Simulation summary

| Crystal | Space group | System | Theory | Result |
|---|---|---|---|---|
| (010) orthorhombic Ni₂RuZnGa₂ surface | Cmmm | - | RPBE | adsorption energy of H by RPBE -0.31 eV; adsorption energy of CH3 by RPBE 0.88 eV; adsorption energy of H less that of CH3 by RPBE -1.19 eV |
| (131) orthorhombic LaNiGe₂ surface | Cmcm | - | RPBE | adsorption energy of H by RPBE -0.04 eV |
| (001) orthorhombic MgZr₂As₃ surface | Immm | - | RPBE | adsorption energy of H by RPBE 0.54 eV; adsorption energy of CO by RPBE -0.65 eV; adsorption energy of H less that of CO by RPBE 1.19 eV |
| (112̄0) trigonal CoCuGa₃ surface | P3̄m1 | - | RPBE | adsorption energy of H by RPBE -0.20 eV |
| (001) orthorhombic Ba₃Al₂Si₂ surface | Immm | - | RPBE | adsorption energy of H by RPBE 0.03 eV |
| (210) orthorhombic MgRhP surface | Pnma | - | RPBE | adsorption energy of H by RPBE -0.08 eV; adsorption energy of CO by RPBE -1.19 eV; adsorption energy of H less that of CO by RPBE 1.10 eV |
| (131) orthorhombic ErNiGe₃ surface | Cmmm | - | RPBE | adsorption energy of H by RPBE -0.04 eV; adsorption energy of CH3 by RPBE 0.77 eV; adsorption energy of H less that of CH3 by RPBE -0.81 eV |
| (100) cubic Mg₂PtZn surface | Fm3̄m | - | RPBE | adsorption energy of H by RPBE -0.33 eV; adsorption energy of CO by RPBE -0.23 eV; adsorption energy of H less that of CO by RPBE -0.10 eV |
| (102) tetragonal TbCuAs₂ surface | P4/nmm | - | RPBE | adsorption energy of H by RPBE -0.12 eV; adsorption energy of CH3 by RPBE 0.66 eV; adsorption energy of H less that of CH3 by RPBE -0.78 eV |
| NpAu2Cd2 | C2/m | (10-1) surface | RPBE | adsorption energy of H by RPBE 0.29 eV; adsorption energy of CO by RPBE -0.46 eV; adsorption energy of H less that of CO by RPBE 0.75 eV |
| Tb2W2Ge2C | C2/m | (001) surface | RPBE | adsorption energy of H by RPBE -0.62 eV; adsorption energy of N by RPBE -0.29 eV; adsorption energy of H less that of N by RPBE -0.33 eV |
| (112) tetragonal EuCuGa₃ surface | I4mm | - | RPBE | adsorption energy of H by RPBE 0.03 eV |
| (101) tetragonal PtCdSi surface | P4/nmm | - | RPBE | adsorption energy of H by RPBE -0.15 eV; adsorption energy of CO by RPBE -0.28 eV; adsorption energy of H less that of CO by RPBE 0.13 eV |
| (0001) trigonal Zr₄In₅N₃ surface | P3̄m1 | - | RPBE | adsorption energy of H by RPBE 0.78 eV |
| (001) orthorhombic Ni₄BiSb₃ surface | Pmm2 | - | RPBE | adsorption energy of H by RPBE -0.14 eV; adsorption energy of CH3 by RPBE 1.06 eV; adsorption energy of H less that of CH3 by RPBE -1.20 eV |
| TbZrSb | I4/mmm | (001) surface | RPBE | adsorption energy of H by RPBE -0.27 eV |
| (210) orthorhombic ThCoSn surface | Pnma | - | RPBE | adsorption energy of H by RPBE -0.48 eV; adsorption energy of O by RPBE -2.04 eV; adsorption energy of H less that of O by RPBE 1.56 eV |
| (101) orthorhombic YbPtSi surface | Pnma | - | RPBE | adsorption energy of H by RPBE -0.27 eV; adsorption energy of CH3 by RPBE 0.68 eV; adsorption energy of H less that of CH3 by RPBE -0.95 eV |
| (001) tetragonal EuCo₂As₂ surface | I4/mmm | - | RPBE | adsorption energy of H by RPBE -0.21 eV; adsorption energy of N by RPBE 0.09 eV; adsorption energy of H less that of N by RPBE -0.30 eV |
| PaUAs4 | P21/m | (001) surface | RPBE | adsorption energy of H by RPBE 0.31 eV; adsorption energy of CO by RPBE -0.55 eV; adsorption energy of H less that of CO by RPBE 0.86 eV |
| (0001) rhombohedral TiNbPd₈ surface | R3̄m | - | RPBE | adsorption energy of H by RPBE -0.32 eV; adsorption energy of OH by RPBE 0.97 eV; adsorption energy of H less that of OH by RPBE -1.30 eV |
| (105) orthorhombic DyPtGe₂ surface | Immm | - | RPBE | adsorption energy of H by RPBE 0.01 eV; adsorption energy of CH3 by RPBE 0.76 eV; adsorption energy of H less that of CH3 by RPBE -0.74 eV |
| Rh3TeS | P4mm | (001) surface | RPBE | adsorption energy of H by RPBE -0.17 eV; adsorption energy of S by RPBE 0.05 eV; adsorption energy of H less that of S by RPBE -0.22 eV |
| (001) monoclinic Tb₂W₂Si₂C surface | C2/m | - | RPBE | adsorption energy of H by RPBE -0.68 eV; adsorption energy of N by RPBE -0.78 eV; adsorption energy of H less that of N by RPBE 0.10 eV |